RPBE gives Ta migration by the vacancy mechanism in α-Ti [P63/mmc] (path: the lowest for long-range travel, on Ti's site, paired with a vacancy of Ti) (remark: a rival form or path lies close; the same calculation in PBEsol missed its lab check) a migration volume (positive if pressure raises the barrier) of -2.5 Å^3, a strain derivative of the migration barrier for biaxial strain in the (001) plane (tensile positive) of 26 meV/%, a smallest signed change in migration barrier per unit tensile strain over all orientations, uniaxial stress along [100] of -9 meV/% and a largest (most positive) strain coefficient of the migration energy among orientations, under uniaxial tension along [100] of 41 meV/%. r2SCAN meta-GGA predicts that interstitial Zr diffusion in alpha-quartz germanium dioxide (path: the lowest for long-range travel along one line, charge +4) (remark: a rival form or path lies close; not checked against measurements) has a migration volume (positive if pressure raises the barrier) of 4.2 Å^3, a strain derivative of the migration barrier for biaxial strain in the (001) plane (tensile positive) of -53 meV/%, a smallest signed change in migration barrier per unit tensile strain over all orientations, uniaxial stress along [100] of -56 meV/% and a largest (most positive) strain coefficient of the migration energy among orientations, under uniaxial tension along [100] of 21 meV/%. RPBE gives the Ta–vacancy pair moving on the W sublattice in body-centered cubic tungsten (path: the lowest for long-range travel) (remark: the same calculation in PBEsol missed its lab check) a migration volume (positive if pressure raises the barrier) of 0.8 Å^3, a rate of change of the diffusion barrier with equibiaxial tensile strain in the (110) plane, lowest value over orientations of -75 meV/%, a maximum ∂Em/∂ε_biax over orientations, (110) plane, tensile strain positive of 43 meV/%, a smallest signed change in migration barrier per unit tensile strain over all orientations, uniaxial stress along [100] of -8 meV/% and a largest (most positive) strain coefficient of the migration energy among orientations, under uniaxial tension along [100] of -4 meV/%. DFT (PBEsol) predicts that interstitial Be diffusion in theta-alumina (path: the lowest for long-range travel along one line, charge +2) (remark: a rival form or path lies close; not checked against measurements) has a migration volume (positive if pressure raises the barrier) of -1.3 Å^3, a strain derivative of the migration barrier for biaxial strain in the (001) plane (tensile positive) of 140 meV/% and a slope of the hopping barrier versus tensile strain for uniaxial loading along [100] of 108 meV/%. r2SCAN meta-GGA predicts that the In–vacancy pair moving on the Al sublattice in zinc blende aluminum arsenide [F-43m] (path: the lowest for long-range travel, charge -3) (remark: a rival form or path lies close; not checked against measurements) has a migration volume (positive if pressure raises the barrier) of -3.4 Å^3, a rate of change of the diffusion barrier with equibiaxial tensile strain in the (001) plane, lowest value over orientations of -43 meV/%, a maximum ∂Em/∂ε_biax over orientations, (001) plane, tensile strain positive of 117 meV/%, a smallest signed change in migration barrier per unit tensile strain over all orientations, uniaxial stress along [110] of -22 meV/% and a largest (most positive) strain coefficient of the migration energy among orientations, under uniaxial tension along [110] of 79 meV/%.